## Y2OS2 (P21/c), (001) surface, 10.1 Å film
DFT (PBEsol) results
calculated band gap E$_{g}$: 2.48 eV

## La3YSb4 (Cmmm)
DFT (PBEsol) results
formation energy from the elements: -1.23 eV/atom

## Ba$_{5}$SrO$_{6}$ (#12)
DFT (PBEsol) results
formation energy from the elements: -2.62 eV/atom

## SnSi$_{2}$Ge$_{3}$C$_{2}$ (#25)
PET-OMat-S (machine-learned potential) results
formation energy from the elements: 0.51 eV/atom